Calculated properties

compound  symmetry  case  functional  result  lab value
In6PAs5  Cm  -4.5% biaxial strain in the (100) plane  DFT-HSE06  theoretical smallest direct gap 0.592 eV  -
Ga2CS  R3m  -  DFT-PBEsol  volume 16 Å³ per atom  -
Hg3SSe2  I-4m2  in the unit cell of Cd3SSe2  DFT-PBEsol  theoretical band gap 0.0 eV  -
InB5P6  Amm2  -  GFN1-xTB (tight binding)  volume 18 Å³ per atom  -
zinc-blende gallium mononitride  F-43m  -  revPBE  theoretical band gap 1.4 eV  band gap = 3.3 eV (zincblende, 0 K)
33R-carborundum  -  +1.6% uniaxial deformation along [0001], cell otherwise fixed  DFT-HSE06  theoretical band gap 2.8 eV  unstrained SiC (33R, R3m): band gap = 3.0 eV
TaNbAsP  Imm2  +2.25% shear deformation between [001] and [010]  DFT-PBEsol  energy relative to the unstrained cell 2.982 meV/atom; shear stress 2.594 GPa  -
NbMoN  P3m1  -  DFT-PBEsol  bulk modulus 259 GPa  -